DFT results

MACE-MPA-0 (machine-learned potential) predicts that LaS6SbSn [P312] (remark: without LO-TO splitting) has a highest zone-center phonon of 296 cm⁻¹.
DFT-LDA gives AsCu3K2PRb [R3m] a formation energy of -0.3 eV per atom.